{"formula": "Al1 Co1 Ru1", "sg": "Cmcm, no. 63", "xc": "r2SCAN", "lattice parameter a [Å]": 4.218, "b [Å]": 8.695, "unit-cell parameter c [Å]": 4.223, "ρ_calc [g/cc]": 8.020, "mean nearest-neighbour (NN) spacing [Å]": 2.472, "minimum distance from Co to its nearest neighbors [Å]": 2.464}
{"formula": "Fr1 Lu1 S2", "sg": "P63/mmc, no. 194", "xc": "revPBE0", "calculated bandgap [eV]": 3.8}
{"formula": "Ti2InN", "sg": "P63/mmc", "xc": "HSE06", "remark": "doubtful: it includes the strain energy of another functional's geometry", "formation energy [eV atom⁻¹]": -1.2}
{"formula": "α-sodium cobalt oxide", "case": "(0001) plane strained biaxially by -1%", "xc": "r2SCAN", "atomic volume [A^3/atom]": 9}